Computed values

According to DFT-r2SCAN, tetragonal TiCoPtAl intermetallic [I-4m2, no. 119] has an electronic DOS in a window of about ±0.2 eV centered on the Fermi energy of 0.326 states/eV per atom and an average Fermi velocity of 2.811 10⁵ m/s.